{"compound": "hydroxylated (101) surface of α-cristobalite SiO₂ with 4.9 single silanol groups nm⁻²", "system": "etch step (*O)3Si(OH) + HF(g) + H2O(g) → (*O)2SiF(OH) + *OH + H2O(g) (HF breaking the Si-O back bond, with H2O as the proton's relay), 1.63 nm² surface cell", "method": "transition-state theory on r2SCAN+rVV10", "remark": "this method missed its lab check on barriers; the products lie above the transition state", "log10(k/s⁻¹) from the adsorbed state at 25 °C": -8.0, "log10(k/s⁻¹) from the adsorbed state at 250 °C": 0.7}